4H-SiC (P63mc), Sr on Si's site, 4H polytype, quasi-cubic (k) Si site, charge -2, no free-carrier scattering, 1e20 defects/cm³, averaged over directions by r²SCAN + T-matrix and Boltzmann transport (remark: this method missed its lab check on dopants that give free carriers; may not be converged in the phonon mesh) => lattice thermal conductivity at 300 K (with only the defect's mass change) 203 W/(m K)